ωB97M-V/C-PCM//B3LYP-D4 run on the aqueous cleavage of the Ti-O bond of TiF3-OSi(OH)3 (a cluster model of a silicate of Ti) by H3PO4, 3 further explicit waters, etchant at 1 mol/L, a path on which the metal first binds the new group (remark: this method missed its lab check; the change with temperature is unreliable; the metal has fewer neighbors than in many solids, so may react far more easily than its film; the metal may hold too few waters; ωB97M-V's barriers on metals are below measured ones; forms with a further bridge, which can be much lower, were left out) finished: log10 of the Eyring rate per bond in s⁻¹ (80 °C, 1 mol/L of etchant) = 4.2, log10 of the Eyring rate per bond in s⁻¹ (160 °C, 1 mol/L of etchant) = 5.7
r²SCAN-D4/SMD//B3LYP-D4 run on neutral hydrolysis of the Si–O bond in the Ti silicate model cluster SiF3-OTi(OH)3 in water, in neat water with 3 additional explicit waters, associative route (remark: this method missed its lab check; the change with temperature is unreliable; the vibrations don't confirm a saddle; the metal has fewer neighbors than in many solids, so may react far more easily than its film; the metal may hold too few waters; forms with a further bridge, which can be much lower, were left out) finished: log10 of the Eyring rate per bond in s⁻¹ (80 °C, in pure water) = 6.3, log10 of the Eyring rate per bond in s⁻¹ (160 °C, in pure water) = 6.3